Calculated properties

Formula & Symmetry & Theory & ε′(633 nm) & Imaginary dielectric function ε$_{2}$(633 nm) \\
\hline
ScZr$_{2}$ & No. 12 & DFT-r2SCAN & -2.0 & 28 \\
YCu8Al4 & I4/mmm & DFT-r2SCAN & -9.9 & 14 \\
Sc$_{6}$SnTe$_{5}$ & No. 12 & r2SCAN+rVV10 & 5.3 & 8.9 \\
Y4PtIn12 & Im-3m & DFT-r2SCAN & -6.4 & 29 \\
Au$_{4}$Y$_{2}$Zn$_{5}$ & No. 69 & DFT-r2SCAN & -11 & 21 \\
Cu2Zn & Cmmm & DFT-r2SCAN & -16 & 2.6 \\
As$_{2}$SY$_{3}$ & No. 71 & DFT-r2SCAN & 7.2 & 3.0 \\
Ba$_{2}$Ca$_{6}$Rh & No. 225 & DFT-r2SCAN & -3.4 & 9.8 \\
Rh$_{2}$VZn & No. 225 & DFT-r2SCAN & 11 & 27 \\
AlZn$_{3}$Zr$_{12}$ & No. 123 & DFT-r2SCAN & -4.6 & 23 \\
Cu$_{3}$MnZr$_{4}$ & No. 123 & DFT-r2SCAN & -2.1 & 14 \\
InMg$_{3}$Pt$_{2}$ & No. 227 & DFT-r2SCAN & -9.9 & 21 \\
LaMg$_{9}$Ni$_{3}$ & No. 12 & DFT-r2SCAN & -6.8 & 21 \\
Sn$_{3}$Y & No. 38 & DFT-r2SCAN & -12 & 26 \\
Ag$_{4}$Ba$_{3}$Mg$_{2}$ & No. 12 & DFT-r2SCAN & -11 & 11 \\
TiSe$_{2}$ (titanium diselenide) & No. 166 & r2SCAN+rVV10 & -0.89 & 7.7 \\